Relaxed structures from a DFT study of Ru(hfac)2(CO)2 adsorbed on Ru(0001) precovered with 23.9 B per nm²

They can include metastable forms and reference structures, such as a clean host or a free molecule. Learned potentials proposed many of the starting structures, and made any amorphous part.

A slab (B38C12F12H2O6Ru101), relaxed in rev-vdW-DF2 with the first 50 atoms held:
171
Lattice="13.5531 0 0 -6.7765 11.7373 0 0 0 30" pbc="T T F"
Ru 0 1.565 6
Ru 2.711 1.565 6
Ru 5.421 1.565 6
Ru 8.132 1.565 6
Ru 10.842 1.565 6
Ru -1.355 3.912 6
Ru 1.355 3.912 6
Ru 4.066 3.912 6
Ru 6.777 3.912 6
Ru 9.487 3.912 6
Ru -2.711 6.26 6
Ru 0 6.26 6
Ru 2.711 6.26 6
Ru 5.421 6.26 6
Ru 8.132 6.26 6
Ru -4.066 8.607 6
Ru -1.355 8.607 6
Ru 1.355 8.607 6
Ru 4.066 8.607 6
Ru 6.776 8.607 6
Ru -5.421 10.955 6
Ru -2.711 10.955 6
Ru 0 10.955 6
Ru 2.711 10.955 6
Ru 5.421 10.955 6
Ru 1.355 0.782 8.138
Ru 4.066 0.782 8.138
Ru 6.777 0.782 8.138
Ru 9.487 0.782 8.138
Ru 12.198 0.782 8.138
Ru 0 3.13 8.138
Ru 2.711 3.13 8.138
Ru 5.421 3.13 8.138
Ru 8.132 3.13 8.138
Ru 10.843 3.13 8.138
Ru -1.355 5.477 8.138
Ru 1.355 5.477 8.138
Ru 4.066 5.477 8.138
Ru 6.777 5.477 8.138
Ru 9.487 5.477 8.138
Ru -2.711 7.825 8.138
Ru 0 7.825 8.138
Ru 2.711 7.825 8.138
Ru 5.421 7.825 8.138
Ru 8.132 7.825 8.138
Ru -4.066 10.172 8.138
Ru -1.355 10.172 8.138
Ru 1.355 10.172 8.138
Ru 4.066 10.172 8.138
Ru 6.777 10.172 8.138
Ru 0.003 1.577 10.221
Ru 2.73 1.585 10.247
Ru 5.424 1.554 10.235
Ru 8.138 1.56 10.25
Ru 10.835 1.571 10.215
Ru 1.375 3.893 10.227
Ru 9.487 3.882 10.233
Ru 2.746 6.228 10.232
Ru -2.695 6.255 10.207
Ru -0.012 6.267 10.229
Ru 8.117 6.292 10.205
Ru -1.352 8.616 10.237
Ru 0.018 10.934 10.239
Ru 5.431 10.951 10.229
Ru -1.356 3.913 10.294
Ru 4.059 3.894 10.303
Ru 6.779 3.898 10.258
Ru 5.417 6.296 10.28
Ru -4.062 8.617 10.288
Ru 1.357 8.594 10.283
Ru 4.079 8.602 10.254
Ru 6.766 8.594 10.29
Ru -5.417 10.935 10.293
Ru -2.739 10.962 10.254
Ru 2.716 10.958 10.289
Ru 12.228 0.78 12.309
Ru 1.361 5.474 12.303
Ru 6.807 5.484 12.335
Ru 9.49 5.461 12.279
Ru -1.354 10.185 12.345
Ru 4.085 0.737 12.374
Ru 6.865 0.733 12.354
Ru 1.299 0.78 12.38
Ru 8.131 3.153 12.402
Ru 2.65 7.734 12.406
Ru -2.683 7.814 12.412
Ru 4.086 10.257 12.426
Ru 9.446 0.802 12.477
Ru -0.049 3.119 12.454
Ru 5.468 3.094 12.459
Ru -1.326 5.462 12.461
Ru -0.033 7.823 12.451
Ru 6.774 10.199 12.462
Ru 10.848 3.195 12.557
Ru 4.066 5.451 12.563
Ru 8.217 7.868 12.575
Ru 2.682 3.09 12.666
Ru 5.388 7.866 12.659
Ru 1.406 10.056 12.675
Ru -4.068 10.272 12.708
B 5.566 1.337 13.824
B 3.805 8.739 13.81
B 10.88 1.585 13.873
B 1.223 3.971 13.934
B -2.853 6.048 13.918
B 5.502 6.11 13.881
B 2.673 1.292 14.011
B 6.665 3.993 14.024
B 13.527 0.027 14.096
B 4.164 3.931 14.114
B 9.85 4.372 14.148
B 2.663 4.837 14.084
B 8.421 6.325 14.126
B -0.053 10.656 14.114
B 1.665 11.544 14.139
B 4.085 2.127 14.157
B -1.324 2.677 14.176
B 1.2 7.137 14.151
B 7.136 8.804 14.203
B -2.823 9.03 14.211
B 3.734 11.731 14.241
B -0.378 4.345 14.274
B -2.041 4.496 14.292
B 8.243 4.497 14.313
B -3.802 7.443 14.269
B 2.152 8.649 14.316
B 0.441 8.791 14.31
B -4.545 8.991 14.326
B -1.186 9.279 14.307
B 2.964 10.235 14.303
B 1.691 0.097 14.401
B 6.69 7.25 14.354
B -5.698 10.305 14.355
B 12.171 0.885 14.601
B 1.121 5.497 14.587
B 6.971 5.601 14.642
B 6.977 0.605 14.697
B 5.419 2.939 14.833
O 7.049 1.391 15.902
C 6.231 2.417 16.114
F 4.306 7.843 16.647
F 1.215 2.713 16.726
F 6.298 7.56 17.506
O 3.792 2.897 17.613
C 3.061 3.932 17.622
F 0.762 4.675 17.579
O 5.862 5.019 17.576
C 3.455 5.272 17.624
C 4.789 5.7 17.601
H 2.68 6.036 17.647
C 5.008 7.227 17.644
C 1.559 3.59 17.7
Ru 5.871 2.993 17.903
O 5.647 1.01 18.338
C 7.697 2.94 18.259
F -2.625 10.443 18.324
O 8.833 2.879 18.453
F 4.56 7.731 18.814
F 1.291 3.01 18.889
F -0.631 10.18 19.179
C 5.125 0.577 19.414
C -1.827 10.783 19.363
O 5.214 3.521 19.873
F -2.376 10.281 20.488
C 4.713 1.271 20.554
C 4.787 2.664 20.699
H 4.297 0.694 21.373
F 3.224 4.12 21.727
C 4.264 3.3 22.005
F 5.232 4.037 22.588
F 3.84 2.385 22.904

A slab (B38C12F12H2O6Ru101), relaxed in rev-vdW-DF2 with the first 50 atoms held:
171
Lattice="13.5531 0 0 -6.7765 11.7373 0 0 0 30" pbc="T T F"
Ru 0 1.565 6
Ru 2.711 1.565 6
Ru 5.421 1.565 6
Ru 8.132 1.565 6
Ru 10.842 1.565 6
Ru -1.355 3.912 6
Ru 1.355 3.912 6
Ru 4.066 3.912 6
Ru 6.777 3.912 6
Ru 9.487 3.912 6
Ru -2.711 6.26 6
Ru 0 6.26 6
Ru 2.711 6.26 6
Ru 5.421 6.26 6
Ru 8.132 6.26 6
Ru -4.066 8.607 6
Ru -1.355 8.607 6
Ru 1.355 8.607 6
Ru 4.066 8.607 6
Ru 6.776 8.607 6
Ru -5.421 10.955 6
Ru -2.711 10.955 6
Ru 0 10.955 6
Ru 2.711 10.955 6
Ru 5.421 10.955 6
Ru 1.355 0.782 8.138
Ru 4.066 0.782 8.138
Ru 6.777 0.782 8.138
Ru 9.487 0.782 8.138
Ru 12.198 0.782 8.138
Ru 0 3.13 8.138
Ru 2.711 3.13 8.138
Ru 5.421 3.13 8.138
Ru 8.132 3.13 8.138
Ru 10.843 3.13 8.138
Ru -1.355 5.477 8.138
Ru 1.355 5.477 8.138
Ru 4.066 5.477 8.138
Ru 6.777 5.477 8.138
Ru 9.487 5.477 8.138
Ru -2.711 7.825 8.138
Ru 0 7.825 8.138
Ru 2.711 7.825 8.138
Ru 5.421 7.825 8.138
Ru 8.132 7.825 8.138
Ru -4.066 10.172 8.138
Ru -1.355 10.172 8.138
Ru 1.355 10.172 8.138
Ru 4.066 10.172 8.138
Ru 6.777 10.172 8.138
Ru 0.003 1.577 10.221
Ru 2.73 1.585 10.247
Ru 5.424 1.554 10.235
Ru 8.138 1.56 10.249
Ru 10.835 1.571 10.215
Ru 1.375 3.893 10.227
Ru 9.487 3.882 10.233
Ru 2.746 6.228 10.232
Ru -2.695 6.254 10.207
Ru -0.012 6.267 10.229
Ru 8.117 6.292 10.204
Ru -1.352 8.616 10.236
Ru 0.018 10.934 10.239
Ru 5.431 10.951 10.229
Ru -1.356 3.913 10.294
Ru 4.059 3.893 10.303
Ru 6.779 3.898 10.258
Ru 5.417 6.296 10.28
Ru -4.062 8.617 10.288
Ru 1.357 8.594 10.283
Ru 4.079 8.602 10.254
Ru 6.765 8.594 10.29
Ru -5.417 10.935 10.293
Ru -2.739 10.962 10.254
Ru 2.715 10.958 10.289
Ru 12.228 0.78 12.308
Ru 1.361 5.473 12.303
Ru 6.807 5.484 12.335
Ru 9.49 5.46 12.28
Ru -1.355 10.185 12.344
Ru 4.085 0.736 12.373
Ru 6.865 0.733 12.355
Ru 1.299 0.78 12.38
Ru 8.131 3.153 12.402
Ru 2.649 7.734 12.406
Ru -2.683 7.814 12.412
Ru 4.085 10.257 12.426
Ru 9.447 0.802 12.475
Ru -0.049 3.118 12.454
Ru 5.467 3.093 12.459
Ru -1.326 5.462 12.462
Ru -0.033 7.823 12.45
Ru 6.773 10.198 12.462
Ru 10.848 3.195 12.558
Ru 4.066 5.45 12.563
Ru 8.216 7.867 12.574
Ru 2.682 3.089 12.667
Ru 5.387 7.865 12.659
Ru 1.405 10.056 12.674
Ru -4.069 10.271 12.708
B 5.565 1.335 13.826
B 3.804 8.74 13.809
B 10.88 1.585 13.873
B 1.223 3.971 13.935
B -2.852 6.048 13.918
B 5.501 6.109 13.881
B 2.673 1.29 14.011
B 6.665 3.992 14.024
B 13.526 0.026 14.096
B 4.164 3.93 14.114
B 9.85 4.371 14.148
B 2.663 4.836 14.084
B 8.418 6.325 14.125
B -0.055 10.656 14.116
B 1.663 11.545 14.138
B 4.085 2.125 14.159
B -1.324 2.676 14.176
B 1.199 7.137 14.151
B 7.134 8.803 14.201
B -2.824 9.029 14.211
B 3.732 11.731 14.241
B -0.378 4.343 14.276
B -2.041 4.496 14.292
B 8.242 4.497 14.312
B -3.804 7.441 14.269
B 2.151 8.649 14.315
B 0.44 8.791 14.31
B -4.546 8.989 14.325
B -1.187 9.278 14.306
B 2.962 10.236 14.302
B 1.691 0.095 14.4
B 6.69 7.248 14.354
B -5.699 10.303 14.355
B 12.17 0.884 14.601
B 1.121 5.497 14.588
B 6.97 5.599 14.643
B 6.973 0.603 14.698
B 5.418 2.938 14.835
O 7.05 1.391 15.902
C 6.239 2.423 16.113
F 4.232 7.834 16.617
F 1.267 2.654 16.721
O 5.854 5.049 17.529
F 6.231 7.599 17.472
C 3.079 3.898 17.643
F 0.766 4.593 17.599
C 3.442 5.247 17.62
C 4.766 5.705 17.575
H 2.65 5.994 17.64
C 4.95 7.237 17.614
O 3.835 2.881 17.66
C 1.585 3.523 17.712
Ru 5.918 3.034 17.899
C 7.755 3.029 18.198
O 5.755 1.061 18.402
O 8.898 2.997 18.352
F -2.427 10.445 18.526
F 4.494 7.733 18.785
F 1.321 2.92 18.889
F -0.403 10.282 19.333
C 5.288 0.652 19.513
C -1.614 10.852 19.526
O 5.308 3.612 19.867
C 4.898 1.375 20.643
C 4.933 2.774 20.737
F -2.114 10.378 20.686
H 4.53 0.816 21.497
F 3.363 4.222 21.763
C 4.436 3.442 22.036
F 5.4 4.228 22.558
F 4.068 2.55 22.982

A slab (B38C12F12H2O6Ru101), relaxed in rev-vdW-DF2 with the first 50 atoms held:
171
Lattice="13.5531 0 0 -6.7765 11.7373 0 0 0 30" pbc="T T F"
Ru 0 1.565 6
Ru 2.711 1.565 6
Ru 5.421 1.565 6
Ru 8.132 1.565 6
Ru 10.842 1.565 6
Ru -1.355 3.912 6
Ru 1.355 3.912 6
Ru 4.066 3.912 6
Ru 6.777 3.912 6
Ru 9.487 3.912 6
Ru -2.711 6.26 6
Ru 0 6.26 6
Ru 2.711 6.26 6
Ru 5.421 6.26 6
Ru 8.132 6.26 6
Ru -4.066 8.607 6
Ru -1.355 8.607 6
Ru 1.355 8.607 6
Ru 4.066 8.607 6
Ru 6.776 8.607 6
Ru -5.421 10.955 6
Ru -2.711 10.955 6
Ru 0 10.955 6
Ru 2.711 10.955 6
Ru 5.421 10.955 6
Ru 1.355 0.782 8.138
Ru 4.066 0.782 8.138
Ru 6.777 0.782 8.138
Ru 9.487 0.782 8.138
Ru 12.198 0.782 8.138
Ru 0 3.13 8.138
Ru 2.711 3.13 8.138
Ru 5.421 3.13 8.138
Ru 8.132 3.13 8.138
Ru 10.843 3.13 8.138
Ru -1.355 5.477 8.138
Ru 1.355 5.477 8.138
Ru 4.066 5.477 8.138
Ru 6.777 5.477 8.138
Ru 9.487 5.477 8.138
Ru -2.711 7.825 8.138
Ru 0 7.825 8.138
Ru 2.711 7.825 8.138
Ru 5.421 7.825 8.138
Ru 8.132 7.825 8.138
Ru -4.066 10.172 8.138
Ru -1.355 10.172 8.138
Ru 1.355 10.172 8.138
Ru 4.066 10.172 8.138
Ru 6.777 10.172 8.138
Ru 0.009 1.581 10.219
Ru 2.725 1.585 10.244
Ru 5.428 1.58 10.199
Ru 10.828 1.57 10.229
Ru 1.374 3.89 10.223
Ru 9.486 3.866 10.247
Ru -2.698 6.25 10.208
Ru 2.741 6.233 10.228
Ru -0.016 6.269 10.227
Ru 8.108 6.289 10.209
Ru -1.353 8.614 10.237
Ru 0.016 10.936 10.227
Ru 5.432 10.949 10.236
Ru -2.736 10.95 10.225
Ru 8.132 1.542 10.286
Ru -1.36 3.913 10.296
Ru 4.058 3.911 10.274
Ru 6.793 3.905 10.252
Ru 5.424 6.296 10.275
Ru -4.066 8.621 10.287
Ru 1.356 8.601 10.289
Ru 4.082 8.6 10.252
Ru 6.77 8.601 10.294
Ru -5.413 10.943 10.3
Ru 2.716 10.971 10.316
Ru 4.107 0.769 12.288
Ru 12.239 0.785 12.305
Ru 1.36 5.474 12.294
Ru 9.475 5.452 12.284
Ru -1.366 10.177 12.325
Ru 6.73 0.707 12.363
Ru 1.333 0.804 12.382
Ru -0.042 3.118 12.448
Ru 5.428 3.101 12.396
Ru 6.809 5.467 12.351
Ru 2.651 7.728 12.398
Ru -2.69 7.793 12.4
Ru 4.105 10.264 12.439
Ru 8.075 3.125 12.473
Ru -1.324 5.46 12.463
Ru 4.071 5.452 12.536
Ru -0.03 7.833 12.455
Ru 6.795 10.219 12.48
Ru 9.385 0.797 12.61
Ru 10.849 3.19 12.564
Ru 5.398 7.885 12.644
Ru 8.218 7.873 12.586
Ru 2.726 3.084 12.652
Ru 1.459 10.059 12.679
Ru -4.05 10.279 12.702
B 5.48 6.168 13.844
B 3.816 8.715 13.809
B 10.923 1.583 13.884
B 1.248 3.95 13.921
B -2.844 6.05 13.918
B 2.945 1.212 14.022
B -0.024 10.748 13.964
B 0.078 0.072 14.112
B 4.396 2.113 14.082
B 4.231 3.947 14.089
B 9.848 4.379 14.137
B 2.684 4.816 14.055
B 8.386 6.337 14.127
B 1.203 7.119 14.139
B -1.302 2.687 14.18
B 6.632 3.879 14.215
B 7.156 8.826 14.217
B -2.781 9.042 14.182
B 3.913 11.68 14.187
B 6.353 2.061 14.289
B -0.36 4.337 14.271
B -2.036 4.492 14.29
B 8.229 4.548 14.259
B -3.795 7.442 14.268
B 2.156 8.618 14.313
B 0.459 8.817 14.301
B -4.513 8.999 14.325
B -1.148 9.334 14.307
B 3.035 10.187 14.348
B 1.812 0.119 14.372
B 7.34 0.699 14.408
B 6.692 7.267 14.364
B -5.648 10.327 14.354
B 1.917 11.468 14.357
B 12.232 0.881 14.596
B 1.137 5.479 14.573
B 6.929 5.588 14.639
B 5.317 3.112 15.172
O 9.432 2.25 16.303
F 2.539 2.985 16.556
O 5.269 3.165 16.684
C 8.403 2.404 16.796
F -2.603 10.775 16.972
C 4.501 4.223 17.13
F 2.284 5.04 17.301
C 3.036 3.922 17.384
C 5.058 5.403 17.529
F 8.143 7.256 17.477
F 6.073 7.962 17.581
F -0.746 9.867 17.691
O 6.354 0.755 17.839
C 6.448 5.605 17.757
H 4.387 6.234 17.754
O 7.352 4.721 17.937
Ru 6.976 2.69 17.991
C 6.941 7.031 18.039
C -1.803 10.614 18.052
C 5.415 0.268 18.55
F 2.856 3.433 18.651
F -2.499 9.934 18.988
C 8.25 2.365 19.291
F 7.07 7.216 19.378
O 5.612 3.071 19.517
C 4.743 0.835 19.634
C 4.906 2.16 20.049
O 9.033 2.154 20.108
H 4.022 0.218 20.165
C 4.171 2.608 21.331
F 3.951 3.929 21.342
F 2.988 1.975 21.48
F 4.945 2.3 22.404

A slab (B38C12F12H2O6Ru101), relaxed in rev-vdW-DF2 with the first 50 atoms held:
171
Lattice="13.5531 0 0 -6.7765 11.7373 0 0 0 30" pbc="T T F"
Ru 0 1.565 6
Ru 2.711 1.565 6
Ru 5.421 1.565 6
Ru 8.132 1.565 6
Ru 10.842 1.565 6
Ru -1.355 3.912 6
Ru 1.355 3.912 6
Ru 4.066 3.912 6
Ru 6.777 3.912 6
Ru 9.487 3.912 6
Ru -2.711 6.26 6
Ru 0 6.26 6
Ru 2.711 6.26 6
Ru 5.421 6.26 6
Ru 8.132 6.26 6
Ru -4.066 8.607 6
Ru -1.355 8.607 6
Ru 1.355 8.607 6
Ru 4.066 8.607 6
Ru 6.776 8.607 6
Ru -5.421 10.955 6
Ru -2.711 10.955 6
Ru 0 10.955 6
Ru 2.711 10.955 6
Ru 5.421 10.955 6
Ru 1.355 0.782 8.138
Ru 4.066 0.782 8.138
Ru 6.777 0.782 8.138
Ru 9.487 0.782 8.138
Ru 12.198 0.782 8.138
Ru 0 3.13 8.138
Ru 2.711 3.13 8.138
Ru 5.421 3.13 8.138
Ru 8.132 3.13 8.138
Ru 10.843 3.13 8.138
Ru -1.355 5.477 8.138
Ru 1.355 5.477 8.138
Ru 4.066 5.477 8.138
Ru 6.777 5.477 8.138
Ru 9.487 5.477 8.138
Ru -2.711 7.825 8.138
Ru 0 7.825 8.138
Ru 2.711 7.825 8.138
Ru 5.421 7.825 8.138
Ru 8.132 7.825 8.138
Ru -4.066 10.172 8.138
Ru -1.355 10.172 8.138
Ru 1.355 10.172 8.138
Ru 4.066 10.172 8.138
Ru 6.777 10.172 8.138
Ru 0.008 1.577 10.22
Ru 5.416 1.556 10.223
Ru 8.158 1.565 10.241
Ru 10.838 1.571 10.209
Ru 1.377 3.89 10.229
Ru 9.492 3.888 10.233
Ru 2.741 6.239 10.238
Ru -2.696 6.262 10.213
Ru -0.014 6.263 10.226
Ru 8.104 6.287 10.208
Ru -1.356 8.616 10.242
Ru 0.021 10.937 10.238
Ru 5.425 10.949 10.23
Ru 2.732 1.575 10.255
Ru -1.356 3.915 10.292
Ru 4.055 3.897 10.279
Ru 6.784 3.906 10.263
Ru 5.419 6.294 10.284
Ru -4.057 8.615 10.292
Ru 1.358 8.607 10.289
Ru 4.074 8.599 10.253
Ru 6.759 8.595 10.289
Ru -5.417 10.931 10.297
Ru -2.744 10.954 10.254
Ru 2.708 10.952 10.295
Ru 6.836 0.781 12.288
Ru 12.236 0.782 12.297
Ru 1.359 5.474 12.301
Ru 9.488 5.46 12.27
Ru -1.348 10.199 12.334
Ru 4.133 0.729 12.393
Ru 1.301 0.773 12.377
Ru 9.45 0.802 12.446
Ru -0.051 3.115 12.448
Ru 5.471 3.076 12.406
Ru 8.121 3.139 12.398
Ru 6.808 5.464 12.356
Ru -2.692 7.819 12.448
Ru -0.024 7.807 12.431
Ru 2.629 7.765 12.421
Ru 4.063 10.255 12.443
Ru 10.847 3.198 12.545
Ru -1.322 5.459 12.467
Ru 6.755 10.196 12.462
Ru 2.672 3.067 12.64
Ru 4.055 5.445 12.55
Ru 8.189 7.86 12.561
Ru 5.374 7.86 12.671
Ru 1.328 10.146 12.791
Ru -4.08 10.264 12.757
B 3.807 8.729 13.834
B 10.882 1.597 13.85
B 1.227 3.949 13.929
B -2.852 6.019 13.913
B 5.471 6.092 13.876
B 2.702 1.262 14.002
B 5.732 1.357 13.979
B 4.15 3.866 14.028
B 13.522 0.035 14.093
B 9.839 4.372 14.127
B 2.665 4.811 14.059
B 8.34 6.296 14.11
B -1.324 8.94 14.1
B 4.139 2.057 14.169
B -1.325 2.678 14.172
B 6.689 3.859 14.23
B 1.205 7.119 14.167
B 7.091 8.787 14.189
B 3.773 11.725 14.224
B -0.373 4.332 14.277
B -2.043 4.478 14.286
B 8.226 4.486 14.308
B -3.89 7.363 14.252
B 0.404 8.696 14.321
B 2.137 8.651 14.328
B -4.633 8.949 14.335
B -2.96 8.909 14.275
B 2.989 10.208 14.318
B -0.348 10.29 14.331
B 1.961 11.676 14.329
B 1.685 0.088 14.392
B 7.082 0.061 14.418
B 6.661 7.221 14.361
B -5.736 10.301 14.351
B 12.155 0.878 14.589
B 1.137 5.472 14.594
B 6.925 5.564 14.643
B 5.428 2.923 14.695
O -2.475 11.315 16.375
F 5.113 9.584 16.533
F 5.174 7.455 17.031
C -3.219 10.999 17.193
F -2.497 6.409 17.372
C 5.576 8.684 17.421
F -0.317 2.35 17.575
H 7.385 6.681 17.566
C 7.102 8.8 17.604
F 9.228 5.271 17.738
O 7.489 10.009 17.671
C 7.86 7.638 17.765
C -3.576 6.305 18.18
C -4.357 7.638 18.181
O 1.604 0.669 18.591
O -3.641 8.602 18.6
F 4.989 8.947 18.616
Ru -4.311 10.551 18.647
C 0.012 2.345 18.885
F 0.94 3.304 19.087
C 0.578 0.964 19.281
F -3.143 6.007 19.421
F -1.09 2.674 19.592
C -2.901 11.1 19.75
C -0.049 0.236 20.297
O -5.474 9.98 20.281
O -2.048 11.44 20.442
C 7.14 10.708 20.728
H 12.644 0.684 20.784
F 6.065 8.787 21.627
C 6.403 10.057 21.918
F 5.278 10.723 22.257
F 7.217 10.04 22.998

A slab (B38Ru100), relaxed in rev-vdW-DF2 with the first 50 atoms held:
138
Lattice="13.5531 0 0 -6.7765 11.7373 0 0 0 30" pbc="T T F"
Ru 0 1.565 6
Ru 2.711 1.565 6
Ru 5.421 1.565 6
Ru 8.132 1.565 6
Ru 10.842 1.565 6
Ru -1.355 3.912 6
Ru 1.355 3.912 6
Ru 4.066 3.912 6
Ru 6.777 3.912 6
Ru 9.487 3.912 6
Ru -2.711 6.26 6
Ru 0 6.26 6
Ru 2.711 6.26 6
Ru 5.421 6.26 6
Ru 8.132 6.26 6
Ru -4.066 8.607 6
Ru -1.355 8.607 6
Ru 1.355 8.607 6
Ru 4.066 8.607 6
Ru 6.776 8.607 6
Ru -5.421 10.955 6
Ru -2.711 10.955 6
Ru 0 10.955 6
Ru 2.711 10.955 6
Ru 5.421 10.955 6
Ru 1.355 0.782 8.138
Ru 4.066 0.782 8.138
Ru 6.777 0.782 8.138
Ru 9.487 0.782 8.138
Ru 12.198 0.782 8.138
Ru 0 3.13 8.138
Ru 2.711 3.13 8.138
Ru 5.421 3.13 8.138
Ru 8.132 3.13 8.138
Ru 10.843 3.13 8.138
Ru -1.355 5.477 8.138
Ru 1.355 5.477 8.138
Ru 4.066 5.477 8.138
Ru 6.777 5.477 8.138
Ru 9.487 5.477 8.138
Ru -2.711 7.825 8.138
Ru 0 7.825 8.138
Ru 2.711 7.825 8.138
Ru 5.421 7.825 8.138
Ru 8.132 7.825 8.138
Ru -4.066 10.172 8.138
Ru -1.355 10.172 8.138
Ru 1.355 10.172 8.138
Ru 4.066 10.172 8.138
Ru 6.777 10.172 8.138
Ru 0.009 1.577 10.22
Ru 5.417 1.557 10.222
Ru 8.159 1.566 10.241
Ru 10.839 1.572 10.209
Ru 1.378 3.89 10.228
Ru 9.492 3.889 10.232
Ru 2.741 6.239 10.238
Ru -2.696 6.263 10.213
Ru -0.015 6.264 10.226
Ru 8.104 6.287 10.208
Ru -1.357 8.617 10.242
Ru 0.022 10.937 10.238
Ru 5.425 10.949 10.23
Ru 2.732 1.576 10.255
Ru -1.356 3.916 10.291
Ru 4.055 3.897 10.279
Ru 6.784 3.907 10.264
Ru 5.419 6.295 10.284
Ru -4.057 8.615 10.292
Ru 1.359 8.608 10.289
Ru 4.074 8.599 10.254
Ru 6.758 8.595 10.288
Ru -5.418 10.931 10.296
Ru -2.746 10.953 10.254
Ru 2.708 10.952 10.296
Ru 6.836 0.782 12.288
Ru 12.237 0.782 12.296
Ru 1.359 5.475 12.3
Ru 9.487 5.461 12.271
Ru -1.349 10.201 12.332
Ru 4.134 0.73 12.391
Ru 1.302 0.773 12.379
Ru 9.45 0.802 12.447
Ru -0.051 3.116 12.446
Ru 5.471 3.076 12.404
Ru 8.121 3.14 12.398
Ru 6.806 5.465 12.357
Ru -0.025 7.808 12.43
Ru 2.629 7.767 12.423
Ru 4.061 10.256 12.444
Ru 10.847 3.198 12.544
Ru 4.054 5.445 12.55
Ru -1.323 5.46 12.466
Ru -2.693 7.822 12.451
Ru 6.753 10.195 12.46
Ru 2.672 3.065 12.64
Ru 8.187 7.862 12.559
Ru 5.372 7.861 12.677
Ru 1.325 10.149 12.796
Ru -4.082 10.264 12.763
B 10.883 1.597 13.848
B 3.805 8.731 13.838
B 1.226 3.95 13.925
B -2.854 6.021 13.913
B 5.469 6.091 13.878
B 2.711 1.251 14.006
B 5.732 1.355 13.981
B 4.149 3.865 14.026
B 13.526 0.034 14.094
B 9.839 4.369 14.124
B 2.664 4.811 14.058
B 8.335 6.3 14.109
B -1.332 8.942 14.099
B 4.14 2.055 14.173
B -1.323 2.677 14.17
B 6.689 3.862 14.225
B 1.203 7.12 14.166
B 7.085 8.783 14.194
B 3.77 11.726 14.226
B -0.374 4.334 14.273
B -2.043 4.48 14.283
B 8.225 4.488 14.303
B -3.892 7.364 14.251
B 0.399 8.698 14.319
B 2.132 8.652 14.328
B -4.642 8.945 14.336
B -2.968 8.913 14.28
B 2.989 10.21 14.322
B -5.744 10.297 14.349
B -0.359 10.291 14.336
B 1.955 11.677 14.33
B 1.693 0.076 14.39
B 7.075 0.062 14.423
B 6.649 7.221 14.379
B 12.157 0.879 14.587
B 1.136 5.473 14.591
B 6.925 5.565 14.648
B 5.429 2.925 14.692
